Calculated properties

Formula & Symmetry & Functional & Result \\
\hline
orthorhombic Na2PbTeO6 & Pnn2 & r²SCAN shifted to the HSE06 gap & calculated onset energy in excess of the band gap Eg 0.68 eV; direct absorption onset at α = 10 μm⁻¹ 3.80 eV; coefficient of direct absorption for 589 nm light 0.00 per μm; maximum theoretical PV efficiency for a 0.5-micrometer-thick absorber (direct absorption only) 2.7 % \\
triclinic La6CoRhIn2 & P-1 & r²SCAN & nearest-neighbour La–Co distance 2.60 angstrom; nearest-neighbour La–Rh distance 2.77 angstrom; nearest-neighbour La–In distance 3.42 angstrom \\
orthorhombic Ni14RhPt & Amm2 & r²SCAN & electron occupation of the 3d subshell per nickel atom 8.8; DOS-weighted average of E − EF over occupied Ni 3d states -2.28 eV; electron occupation of the 4d subshell per rhodium atom 8.4; DOS-weighted average of E − EF over occupied Rh 4d states -3.18 eV; electron occupation of the 5d subshell per platinum atom 9.0; DOS-weighted average of E − EF over occupied Pt 5d states -4.34 eV \\
orthorhombic ScPtIn4 & Cmcm & r²SCAN & total DOS at the Fermi energy calculated with SOC 0.26 per eV per atom \\
tetragonal K5CoPoO2 & P4/mmm & r²SCAN+rVV10 & electron occupation of the 2p subshell per oxygen atom 5.2; occupied O 2p band centre relative to the VBM -3.49 eV \\
monoclinic Ca4GaBi & C2/c & r²SCAN & plasma energy 2.21 eV; root-mean-square Fermi velocity 6.34 ×10⁵ m/s; interconnect figure of merit ρλ 71.9 ×10⁻¹⁶ Ω m²; lowest plasma frequency ωp 0.77 eV; largest principal plasma frequency 3.55 eV; best-axis ρλ 32.4 ×10⁻¹⁶ Ω m² \\
hexagonal YbMg2Cu9 & P63/mmc & r²SCAN & mean Bader effective charge QB of Yb 1.42 e; mean Bader effective charge QB of Mg 1.55 e; mean Bader effective charge QB of Cu -0.50 e \\
monoclinic Tb(SO4)F·H2O & P21/c & r²SCAN & density of states effective mass for electrons 2.3 mₑ; CB effective density of states at room temperature 8.5e+19 cm^-3; energy separation to the next conduction band 0.12 eV; effective hole mass 8.5 mₑ; mdh* 8.6 mₑ; effective density of states for holes at room temperature 6.3e+20 cm^-3 \\